wurtzite GaN (P63mc), Sr on Ga's site, charge +1, spin 1, about Cs symmetry, nucleus: Ga with 4 N at 1.93 to 1.95 Å, 3.33 Å from the atom with the most spin, mean of 2 alike
functional: r2SCAN on HSE06 geometries
remark: the isotropic part lacks core polarization; in a test radical the isotropic part was over 25% off the all-electron value
isotropic ⁶⁹Ga hyperfine coupling a: -6.39 MHz
axial ⁶⁹Ga hyperfine coupling b (A∥ = a + 2b): 0.29 MHz